DFT results

ordered inverse spinel Zn2SnO4 [P4122], Re on Sn's site; r2SCAN meta-GGA; Re–O nearest-neighbour bond length for charge +3 1.82 Å; Re dopant offset from the lattice site at q = +3 0.06 Å; Re–O nearest-neighbour bond length for charge +2 1.83 Å; Re dopant offset from the lattice site at q = +2 0.05 Å; Re–O nearest-neighbour bond length for charge +1 1.92 Å; Re dopant offset from the lattice site at q = +1 0.00 Å
formation of cyclo[C(CH₃)CH₂CH₂CHCH]* and H* from cyclo[C(CH₃)CH₂CH₂CH₂CH]* on the HfN(100) facet with Hf/N termination; harmonic transition-state theory on optB88-vdW//rev-vdW-DF2 (remark: the same calculation in rev-vdW-DF2 missed its lab check on barriers); log₁₀ of the forward rate constant k_f (s⁻¹) at 200 °C 5.5; log₁₀ of the forward rate constant k_f (s⁻¹) at 300 °C 6.8; log₁₀ of the forward rate constant k_f (s⁻¹) at 400 °C 7.8; 300 °C reverse rate constant per site at unit coverages, log10(k/s⁻¹) 3.2; log10 of the reaction probability per gas-surface collision at 300 °C -0.3
Ni2Al3 [P-3m1], Pd migration by the vacancy mechanism, on Ni's site, paired with a vacancy of Ni; PBEsol on r2SCAN geometries (remark: not checked against measurements; the whole cell distorts, so it may depend on the cell's size; activation energies built on it missed their lab check); migration energy in the (001) plane 2.52 eV; E_m (3D), upper bound 2.62 eV; highest transition-state energy among the impurity hops, referenced to the ground-state impurity–vacancy complex 2.52 eV
OH on PtSi(011) (axes b < a < c), Si termination, precovered with 15.8 Si per nm², 1.58 nm² of surface per periodic cell; rev-vdW-DF2 (remark: this method missed its lab check on clean surfaces; the surface itself rearranges; the layer rearranges into a lower form than its reference; the search may have missed a lower arrangement of the layer); ΔE_form (ref. H₂O(g) and H₂(g)) -1.32 eV; ΔE_ads relative to the clean surface (positive = weaker adsorption) 0.15 eV
aminated monoclinic HfO2(001), with 3.8 bridging NH2 and 3.8 bridging OH per nm², band of the symmetric N-H stretch of NH2 bonded to two Hf (one mode per cell) at the reacting site before the step N-H* + SiMe3(NMe2) → N-SiMe3* + HNMe2, 1.1 nm² cell; DFT (PBEsol); bond length averaged over the stretching bonds 1.024 Å
clean (010) surface of β-Ga₂O₃, surface O atom (bonded to H and 2 Ga; donating an H bond to O; 0.1 Å below the adsorbate-free surface's top heavy atom; one of 2 alike) beside reacted H2O2 (split into O2 (on Ga) and 2 × H (on O)), adsorbed at a surface density of 0.73 × 10¹⁴ per cm²; PBEsol ΔSCF on r2SCAN+rVV10 geometries (remark: its lab check passed, but had no case like this; the surface is metastable, as it has a lower form; other products may be lower); O 1s core-level binding energy (CLBE, from the surface's pre-adsorption vacuum level, aligned to one measured peak) 537.68 eV; ΔE_B(O 1s) relative to the substrate line 1.26 eV
single H substituting for one O in amorphous In–Zn oxide of composition In:Zn = 2:1, site-averaged; HISS + transition-state theory with r2SCAN prefactors (remark: a learned potential made the glass; not checked against measurements; in r2SCAN it would probably ionise first at some sites); base-10 logarithm of the transition-state-theory rate (per second) of the lowest-barrier H hop between metal neighbors, q = +1, 250 °C 0.8
a free-standing (101) film of 6 cation layers cut from polar orthorhombic (Pca21) ZrO2, polar axis c, with 3 H2O taken up on each face and 1 × (H⁺ taken off on the positive face and H⁺ added on the negative face) per 37 Å² cell; r2SCAN+rVV10 (remark: not checked against measurements; sensitive to the arrangement of H; the k-mesh can miss a band edge); ionisation energy E_I on the P+ side 5.55 eV; electron affinity (positive polarization face) 1.07 eV; E_vac − E_CBM at the negative polar face 1.40 eV
hydroxylated α-Al2O3(0001), with 15.3 bridging OH per nm², C atom (in C3NiO3; bonded to O and Ni; one of 3 alike) of the adsorbed product of the step Ni(CO)4 → Ni(CO)3* + CO, coverage 0.73 per nm²; r2SCAN ΔSCF on r2SCAN+rVV10 geometries (remark: not checked against measurements; the product may have lower forms; less sure, as electrons probably drifted into a level that the hole pulls down); C 1s core-electron binding energy shift (ΔCEBE) relative to the C with bonded neighbours O and Ni in Ni(CO)₄ vapour -2.21 eV; final-state contribution to the C 1s core-level shift vs. gas-phase Ni(CO)₄ C bonded to O and Ni -1.03 eV
HfB₂ [P6/mmm, No. 191], vacancy-assisted Ag migration, substitutional on the Hf site, paired with V_Hf; optB86b-vdW on r2SCAN geometries (remark: not checked against measurements; may not be converged with the cell's size); solute–vacancy binding energy (positive = attractive) -0.04 eV
B on Si's site with added H near the interface of SiO2 on Si(001) (model 2), 2.8 Å into the Si from interface 1; TASK (remark: one site in one model; the same calculation in HSE06 missed its lab check); defect level (0/-1) above E_V of silicon 0.85 eV
H-passivated Ge(110), one H per top Ge, with 17.7 nm⁻² O added by adsorption, removal of one surface atom as GeO(g), simulation cell with a 1.36 nm² cross-section parallel to the surface; HSE06//r2SCAN+rVV10 (remark: not checked against measurements; a rebuilt layer, which a real surface needn't reach; an upper bound); ΔE_removal at the most favorable site found, with any ligands drawn from the surface 3.41 eV
Mg_Ti in a-TiB₂, site-averaged; r2SCAN meta-GGA (remark: not checked against measurements; a learned potential made the glass; other atoms move most in some hops; some hops end in hardly any well; sites were chosen for an easy hop of the host's atom); migration barrier into a neighboring Ti vacancy 0.77 eV; relative activation energy for vacancy hopping vs Ti (barrier difference less binding) -1.09 eV
excess Co atom in non-crystalline Ge₂As₃Se₅, Fermi level at the middle of the band gap; r2SCAN+rVV10 on r2SCAN geometries (remark: not checked against measurements; a learned potential made the glass; the guest binds to a flaw of the glass in some cells); lowest-energy charge state 1 e
Cu [Fm3̄m, No. 225], ordered alloy formed by replacing 1 out of every 16 Cu atoms with Cr, Cu₁₅Cr (neutral, Im-3m), loaded in tension along [110] with the transverse and shear stresses relaxed; r2SCAN meta-GGA; length of the most stretched Cu–Cu bond at 8.1% tensile strain 2.770 Å; length of the most stretched Cu–Cu bond at 8.8% tensile strain 2.790 Å; length of the most stretched Cu–Cu bond at 10% tensile strain 2.830 Å
CuCl(110) facet, ligand transfer Cl* + CH3COOH → CH3COO* + HCl, which hands CH3COO to a top Cu atom (originally bonded to 3 Cl), simulation cell with a 1.60 nm² cross-section parallel to the surface; RPBE//r2SCAN+rVV10 (remark: not checked against measurements; the ligand ends on another atom; the product has a lower form; the whole slab distorted, so it may not be the real surface); reaction energy from the separated reactants to the separated products 0.98 eV
non-crystalline La₂Si₂O₇, reaction La-O + CH3OH → La-OCH3 + H-O of one molecule with one La-O bond, one typical site: 2.74 Å bond, attacked La with 7 O neighbors, leaving O with 4 La neighbors, angles to the bond 94°, 105° and 133°; r2SCAN on r2SCAN+rVV10 geometries (remark: not checked against measurements; a learned potential made the glass; other bonds change too; the search is unsure in glasses with a metal); pre-reaction complex (PRC) formation energy from the free gas molecule and the empty glass host 1.92 eV
2×1-reconstructed silicon (100) surface with each dimer capped by one OH and one H, every OH at the same end along the row, reaction O-H* + Si2Cl6 → O-Si(SiCl3)Cl2* + HCl (first ligand exchange; SiCl3 = trichlorosilyl), calculated in a cell of 1.18 square nanometers; transition-state theory on r2SCAN+rVV10 (remark: this method missed its lab check on barriers; a higher saddle may lie on the way; a lower path may exist); log10(k_f/s⁻¹) at 300 °C starting from the adsorbed pre-reaction complex 7.7; log10(k_f/s⁻¹) at 400 °C starting from the adsorbed pre-reaction complex 8.3
C-type Sc₂O₃, Pb_Sc, at the 8a Wyckoff position with 6 O nearest neighbours, average distance 2.12 Å; DD-RSH-CAM (remark: this method missed its lab check); max. stable charge state q 1 e; q_min (lowest stable charge state) -1 e
short-circuited Mo(110)/Pca2_1-Hf₀.₅Zr₀.₅O₂(001)/Mo(110) heterostructure, 8 cation planes thick, ordered alloy, bcc Mo strained to fit the film, abrupt single-domain model, polarization counted from cubic fluorite, with 1 O added for each outermost cation at its top interface, at the bottom electrode; TASK on r2SCAN+rVV10 geometries (remark: the same calculation in r2SCAN+rVV10 missed its lab check; includes any change in the interface's bonding); n-type SBH difference between polarization states (away from minus toward the electrode) 0.09 eV
MgO [Fm-3m], F on O's site next to Ti on Mg's site, charge +1, spin 1, about C4v symmetry, nucleus: Ti with 5 O at 2.13 to 2.16 Å and 1 F at 2.24 Å, part of the defect and with the most spin; r2SCAN on HSE06 geometries (remark: transition-metal guests' couplings missed their lab check; the orbital term is left out, and may be large; in a test radical the isotropic part was over 25% off the all-electron value); axial component of the ⁴⁷Ti hyperfine tensor, (A∥ − a_iso)/2 -7.21 MHz
short-circuited W(110)/Pca2_1-Hf₀.₅Zr₀.₅O₂(001)/W(110) heterostructure, 8 cation planes thick, ordered alloy, bcc W strained to fit the film, abrupt single-domain model, polarization counted from cubic fluorite, with Zr in place of all the outermost cations at its top interface; TASK on r2SCAN+rVV10 geometries (remark: not checked against measurements); difference in electron barrier height averaged over both contacts (upward minus downward polarisation) 0.02 eV
Rh2Si [Pnma], interstitial C next to a vacancy of Rh, vacancy on the 4c Rh site whose nearest neighbor is Si at 2.47 Å; RPBE (remark: not checked against measurements); relative formation energy of C (most stable site = 0) under extreme Rh-rich conditions, at which a native defect forms at no energy cost 2.71 eV; relative formation energy of C (most stable site = 0) under extreme Si-rich conditions, at which a native defect forms at no energy cost 0.00 eV; formation energy above that of the most favorable C site, for chemical potentials at the middle of their allowed range 0.75 eV
rutile GeO₂, Si_Ge-Vac_O pair, lowest formation energy configuration for each q; r2SCAN meta-GGA (remark: not checked against measurements); lowest eigenvalue of the elastic dipole tensor in charge state 0 (positive for lattice expansion) -15.5 eV; middle principal value of the elastic dipole tensor P_ij at q = 0 (positive = expands the crystal) -1.1 eV; highest principal component of the elastic dipole tensor, P_max (charge state 0, positive for expansion of the host) 4.5 eV
wurtzite GaN with Zn on 8.33% of the cation sites and Zr on 8.33% of the cation sites, (0001) film at -2% biaxial strain, one quasi-random Ga40Zn4Zr4N48 cell, uniform polarization reversal through the layered hexagonal structure; r2SCAN+rVV10 (remark: not checked against measurements); energy barrier for polarization reversal 551.2 meV per formula unit; total energy change on polarization reversal with the dopant configuration frozen 2.4 meV per formula unit; half the switched polarization along c 136.2 μC cm⁻²
Ge–Si bond cleavage in GeH₂(SiH₃)-SiH₃ (a cluster model of SiGe) by HF₂⁻ in aqueous solution, 4 extra explicit H2O, [etchant] = 1 M, direct route, no adduct; r2SCAN-D4/SMD//B3LYP-D4 (remark: this method missed its lab check; ωB97M-V's barriers for Ge and SiGe are far above those from measured etch rates); ΔG‡ at 25 °C (maximum rise in G from the reactants or any prior minimum) 152.5 kJ mol⁻¹; log10 of the per-bond transition state theory rate in s⁻¹ at 25 °C in 1 M etchant -13.9
the gas-phase dissociation MgCl(NiPr2)⁻ → MgCl + NiPr2⁻; ωB97M-V//ωB97X-D3(BJ) (remark: not checked against measurements); D(0 K) 2.80 eV
cubic diamond (C), In_C, charge +1, spin 1, about C3v symmetry, nucleus: C with 4 C at 1.50 to 1.57 Å, 1.5 Å from the atom with the most spin, mean of 6 alike; r2SCAN on HSE06 geometries (remark: in a test radical the isotropic part was over 25% off the all-electron value); isotropic ¹³C hyperfine coupling constant -5.18 MHz; ¹³C anisotropic hyperfine parameter b (A∥ = a + 2b) 1.55 MHz
2H-WSe₂, O_Se-Vac_W pair, 2H polytype, at the measured lattice, charge -3, Cs symmetry, local vibrational mode: the 3rd highest of 4; HSE06 hybrid DFT (remark: may lie within the host's longitudinal optical band); harmonic frequency ω 331 1/cm
HCOOH* → COOH* + H* on Mo(321) already carrying 10.8 × 10¹⁴ F adatoms/cm², 1.11 nm² of surface per periodic cell; r2SCAN+rVV10//rev-vdW-DF2 (remark: the same calculation in rev-vdW-DF2 missed its lab check on clean surfaces' barriers; the layer rearranges into a higher form than its reference, and a lower one may exist); E_a,rev (from separately adsorbed products) 0.68 eV
Si₂N₂O (amorphous, surface groups per nm²: 1.7 NH₂, 3.4 OH, 3.4 NH), etch step (*N)(*O)2SiF + H2O(g) → (*O)2SiF(OH) + *NH (H2O breaking the Si-N back bond), reacting Si with initial Si–F 1.59 Å, Si–O 1.62 and 1.62 Å and Si–N 1.70 Å, 1.70 Å bond cleaved, 1.18 nm² supercell; HSE06-D3(BJ)//r2SCAN+rVV10 (remark: one patch of a glass that a learned potential made; one site of one small amorphous model; the surface is metastable, as it has a lower form); calculated pre-reaction bandgap of the thin slab with surface states 5.28 eV; vacuum-aligned HOMO level of the starting slab -6.67 eV; slab conduction band minimum (CBM) including surface states, relative to vacuum, before reaction -1.39 eV
α-cristobalite SiO2(101) with 4.9 single silanols per nm², Sb atom (in C2H7NOSb; bonded to O and N, and to O of the surface) of the adsorbed product of the step O-Sb(NMe2)2* + H2O → O-Sb(NMe2)(OH)* + HNMe2 (earlier: Sb(NMe2)3 binds at O-H and loses NMe2 as HNMe2), coverage 0.61 per nm²; HSE06 ΔSCF on r2SCAN+rVV10 geometries (remark: its lab check passed, but had no case like this; its calibration, in a metal, may not carry over; the product may have lower forms; less sure, as electrons probably drifted into a level that the hole pulls down); Sb 3d5/2 core-level binding energy (CLBE, from the surface's pre-adsorption vacuum level, aligned to one measured peak) 536.69 eV